1. freestanding (001)-oriented monoclinic Hf0.5Zr0.5O2 (P21/c) thin film with a thickness of 6 cation layers, Hf/Zr/Hf/Zr plane sequence, 1 O replaced per side per 27 Å² cell, with 2 F for every O removed: HSE06 on r2SCAN+rVV10 geometries (remark: not checked against measurements; the k-mesh can miss a band edge) electron affinity from the bulk band edge for the surface with the higher vacuum level 3.05 eV, electron affinity from the bulk CBM at the surface with the lower vacuum level 2.98 eV
2. freestanding HfO2 membrane with (101) faces and 12 cation layers, derived from the polar oIII polymorph (Pca2_1), P_s along c, 1 × (F⁻ adsorbed on the + face, F replacing O on the − face) per cell of area 36 Å²: one-shot HSE06 on r2SCAN+rVV10 orbitals and geometries (remark: not checked against measurements; the k-mesh can miss a band edge) electron affinity E_vac − E_C (bulk E_C, surface with positive bound polarization charge) 1.67 eV, bulk-referenced electron affinity (negative polarization face) 2.08 eV
3. unsupported (100) nanosheet comprising 5 cationic layers of t-ZrO2 (P42/nmc), indices based on a 3.6 × 3.6 × 5.2 Å unit cell, bare surfaces: r2SCAN+rVV10 (remark: not checked against measurements; the k-mesh can miss a band edge) E_ea relative to the bulk conduction-band edge (mean of both sides) 1.48 eV